Calculated properties

| crystal | symmetry | theory | magnetic moment per atom [μB per atom] |
|---|---|---|---|
| LiPdSb | F-43m | r2SCAN+rVV10 | 0.00 |